Simulation summary

Q: What does r2SCAN molecular dynamics give for the recoil ejection of TiO from the surface of initially bare TiN(100), then modified (N replaced by 2 O: 8.4 per nm²) (kick along the outward normal to the group TiO as a whole with ligands that it shared with its neighbours, which has 3 Ti-O and 1 O-Ti bonds to the surface and whose Ti lies 0.61 Å below the highest atom, 0.71 nm² cell at 0 K, one trajectory after a recoil of 13.89 eV)?
A: The magnetic moment within the TiO's atomic spheres (at 93.9 fs) is 1.19 μB, the magnetic moment within the TiO's atomic spheres (at 127.59 fs) is 1.15 μB and the magnetic moment within the TiO's atomic spheres (at 172.5 fs) is 0.57 μB.